Simulation summary

a monoclinic Al4PAsSb2(010) slab [Cm, No. 8] (t_film = 10.4 Å) was studied in TASK, where its computed direct gap Eg,dir equals 1.515 eV.